{"formula": "RuNaRbO₄", "sg": "Pnna", "xc": "r²SCAN", "crystal density [g/cm3]": 4.29, "decomposition energy ΔEd (compound minus competing phases) [meV/atom]": 12, "E_coh [eV atom⁻¹]": 4.23}
{"formula": "Sn₃Ga₂Sr", "sg": "P4₂/mmc", "xc": "r²SCAN", "crystal density [g/cm3]": 5.35, "decomposition energy ΔEd (compound minus competing phases) [meV/atom]": 124, "E_coh [eV atom⁻¹]": 3.10, "DOS at the Fermi level [per eV per atom]": 0.27}
{"formula": "Cr₂Si", "sg": "P6̄2m", "case": "no spin", "xc": "r²SCAN", "crystal density [g/cm3]": 6.25, "E_coh [eV atom⁻¹]": 3.83, "DOS at the Fermi level [per eV per atom]": 0.758}
{"formula": "SrSc2IrO6", "sg": "Pc", "xc": "r²SCAN", "crystal density [g/cm3]": 6.44, "decomposition energy ΔEd (compound minus competing phases) [meV/atom]": 82, "E_coh [eV atom⁻¹]": 6.19, "DOS at the Fermi level [per eV per atom]": 0.18}
{"formula": "Sn₂Al₂BeN₄", "sg": "Pmn2₁", "xc": "r2SCAN+rVV10", "crystal density [g/cm3]": 5.07, "decomposition energy ΔEd (compound minus competing phases) [meV/atom]": 56, "E_coh [eV atom⁻¹]": 5.10, "DOS at the Fermi level [per eV per atom]": 0.05}
{"formula": "Os₃W", "sg": "P6̄m2", "xc": "r²SCAN", "crystal density [g/cm3]": 21.61, "E_coh [eV atom⁻¹]": 8.01, "DOS at the Fermi level [per eV per atom]": 0.771}
{"formula": "Pt3Se2", "sg": "C2/m", "xc": "r2SCAN+rVV10", "crystal density [g/cm3]": 13.38, "decomposition energy ΔEd (compound minus competing phases) [meV/atom]": 83, "E_coh [eV atom⁻¹]": 5.00, "DOS at the Fermi level [per eV per atom]": 0.72}
{"formula": "ReN₂", "sg": "P6̄m2", "xc": "r²SCAN", "crystal density [g/cm3]": 12.59, "DOS at the Fermi level [per eV per atom]": 0.68}
{"formula": "Bi₂Ra₆O₁₁", "sg": "I4̄", "xc": "r²SCAN", "crystal density [g/cm3]": 8.48, "decomposition energy ΔEd (compound minus competing phases) [meV/atom]": 27, "E_coh [eV atom⁻¹]": 4.50}
{"formula": "InMnCuO₃", "sg": "R3m", "xc": "r2SCAN+U", "crystal density [g/cm3]": 5.73, "decomposition energy ΔEd (compound minus competing phases) [meV/atom]": 53}
{"formula": "Y2Fe3Si4", "sg": "Cmcm", "xc": "r²SCAN", "crystal density [g/cm3]": 5.23, "decomposition energy ΔEd (compound minus competing phases) [meV/atom]": 13, "E_coh [eV atom⁻¹]": 5.13, "DOS at the Fermi level [per eV per atom]": 0.32}
{"formula": "Ca3MoO6", "sg": "R-3", "xc": "r²SCAN", "crystal density [g/cm3]": 3.76, "decomposition energy ΔEd (compound minus competing phases) [meV/atom]": -4, "E_coh [eV atom⁻¹]": 5.83}